Calculated properties

Crystal; Space group; Method; Result
BaAl2Ga2O7; P63/m; HSE06; "Voigt–Reuss–Hill shear modulus 79.47 GPa; VRH Young's modulus 204.5 GPa; C11 264.9 GPa; C12 126.8 GPa; C13 85.17 GPa; C33 315.0 GPa"
Bi₅SbS₄Te₅; P3m1; rVV10; "Voigt–Reuss–Hill shear modulus 20.22 GPa; VRH Young's modulus 51.28 GPa; C11 76.59 GPa; C12 24.48 GPa; C13 24.81 GPa"